## CrVO3 in Ibca
r2SCAN+U results
free energy of adsorption ΔG_ads of OH: 0.37 eV
η_OER: 0.48 V
Gibbs free energy change for converting adsorbed OH to adsorbed O: 1.69 eV

## CoMnO2 in Pna21
r2SCAN+U results
free energy of adsorption ΔG_ads of OH: 0.54 eV